Formula; Case; Functional; Remark; Eem^vert (e⁻ capture, initial q = +1) [eV]; Vertical electron photoionization energy of the defect in charge state 0 [eV]; Vertical photoluminescence energy for hole capture at charge 0 [eV]; Vertical valence-band-to-defect transition energy, initial charge +1 [eV]
GaN (gallium(III) nitride); V_Ga-Al_Ga associate, net spin 2 μB at charge +1 and 3 μB at charge 0, in a metastable form at charge +1; DD-r²SCAN; "may be a broken-symmetry spin state; the spin is unsure; such values missed their lab check"; 2.26; 3.27; 0.43; 1.43